Q: What does optB88-vdW give for Heusler HfPd2Sn [Fm-3m, cubic] (remark: doubtful: it includes the strain energy of another functional's geometry)?
A: The ΔEf is -0.6 eV per atom.

Task: estimate the DFT-LDA result for marcasite iron disulfide (remark: doubtful: it includes the strain energy of another functional's geometry).
Answer: ΔEf -0.9 eV per atom
Experiment gives FeS2 (Pnnm) a formation enthalpy of -169.4 kJ/mol (marcasite, 298 K).

Task: estimate the MACE-MPA-0 (machine-learned potential) result for Pd2ZnIn [Fm-3m, cubic].
Answer: ΔEf -0.5 eV per atom

Task: estimate the HSE06+D3(BJ) result for a two-dimensional (2D) nanosheet of HfNbS2Te2 [P2/m, monoclinic] (1 layer) (remark: doubtful: it includes the strain energy of another functional's geometry).
Answer: ΔEf -0.9 eV per atom

Task: estimate the PBEsol+D3 result for Mg3HgTe3Se [R3m].
Answer: ΔEf -0.7 eV per atom

Q: What does TM give for SrLa2 [P-3m1] (remark: doubtful: it includes the strain energy of another functional's geometry)?
A: The ΔEf is 0.1 eV per atom.

Q: What does DFT (PBEsol) give for Sr3IrN3 [P63/m, hexagonal]?
A: The ΔEf is -0.6 eV per atom.

Q: What does HSE06 hybrid DFT give for NbMoW12Al2 [C2/m]?
A: The ΔEf is 0.0 eV per atom.